Computed values

bare Si(100), with buckled dimers (p(2×2)), N atom (bonded to H and 2 C, and to Si of the surface) of intact adsorbed HNEt2, coverage 0.85 per nm² by PBEsol ΔSCF on r2SCAN+rVV10 geometries => core-level N 1s binding energy (from the vacuum level of the adsorbate-free surface, calibrated to one measured line) 406.02 eV
clean TiN(100) slab, surface N atom (bonded to 5 Ti, and to Ta of the adsorbate; 0.2 Å above the adsorbate-free surface's top heavy atom) beside intact adsorbed Ta(NMe2)5, surface coverage 0.86 nm⁻² by RPBE ΔSCF on r2SCAN+rVV10 geometries (remark: its lab check passed, but had no case like this) => core-level N 1s binding energy (from the Fermi level, calibrated to one measured line) 397.59 eV, core-level N 1s binding-energy shift (relative to the substrate's own line) 0.38 eV
bare Mo(110), N atom (bonded to H and 2 C, and to Mo of the surface) of intact adsorbed HNMe2, coverage 0.89 per nm² by r2SCAN ΔSCF on r2SCAN+rVV10 geometries (remark: its lab check passed, but had no case like this) => core-level N 1s binding energy (from the Fermi level, calibrated to one measured line) 400.08 eV
dehydrated a-SiO2 (strained, exposed Si sites, 1.4 free OH nm⁻²), N atom (bonded to 2 C and Si, and to Si of the surface) of intact adsorbed SiMe3(NEt2), surface coverage 0.69 nm⁻² by HSE06 ΔSCF on r2SCAN+rVV10 geometries (remark: its lab check passed, but had no case like this; one small patch, and a learned potential made the glass; the surface is metastable, as it has a lower form) => core-level N 1s binding energy (from the vacuum level of the adsorbate-free surface, calibrated to one measured line) 405.95 eV